MS2 predicts that an isolated sheet of β-As2Te3 (space group No. 166) (1 layer thick) has a mean electron mass of 0.07 electron masses.
DFT-PBEsol gives the Ir_Ta^{×} defect in tetragonal IrNb2Ta (space group No. 131) (32-atom supercell, elemental reference states) a defect formation energy of -0.06 eV.
DFT-PBEsol gives trigonal AsS2Sc3 (space group No. 164) a density of states within about 0.4 eV of the Fermi level of 0.424 states/eV per atom.
DFT-r2SCAN predicts that the V_As^{×} defect in tetragonal AlAsZr4 (space group No. 124) (24-atom supercell, elemental reference states) has a defect formation energy of 3.50 eV.